crystal & symmetry & system & theory & result \\
\hline
tetragonal KFe$_{3}$OF$_{8}$ & No. 123 & - & r²SCAN+U & mean atomic volume 13.7 Å^3/atom \\
monoclinic TlCu(CN)$_{2}$ & No. 14 & - & HSE06 & formation enthalpy 0.29 eV per atom \\
monoclinic BaMn$_{2}$H$_{2}$ & No. 12 & - & r2SCAN & maximum atomic magnetic moment μ$_{max}$ 3.24 Bohr magnetons; saturation magnetization 0.00 T; abs(P(E$_{F}$)) 0.0 %; energy change from FM to the most stable non-FM ordering -112.4 meV per magnetic atom \\
hexagonal Ba$_{3}$MnN$_{3}$ & No. 176 & double counting: fixed, kelvin: 600 & PBEsol+DMFT at 600 K with a fixed double counting, paramagnetic & paramagnetic DMFT band gap 0.0 eV; mass enhancement m*/m from DFT+DMFT 2.3; DMFT electronic specific heat coefficient per formula unit 27.2 mJ/(mol K²); largest long-lived local moment along one axis in paramagnetic DMFT 1.2 Bohr magnetons; largest single-axis instantaneous local moment from dynamical mean-field theory 2.05 Bohr magnetons \\
cubic K$_{2}$SiH$_{6}$ & - & - & r2SCAN & calculated E$_{gap}$ 2.53 eV \\
tetragonal V$_{3}$N$_{2}$ & No. 139 & - & PBE & formation enthalpy -0.89 eV per atom \\
monoclinic Cs$_{5}$LiS$_{3}$ & No. 6 & - & r2SCAN & formation enthalpy -1.20 eV per atom \\
YAsTe & Pnma & - & PBE & ρ$_{calc}$ 6.33 g/cc; E$_{hull}$ (compound itself excluded from the hull) -45 meV per atom; cohesive energy E$_{c}$ 4.39 eV per atom \\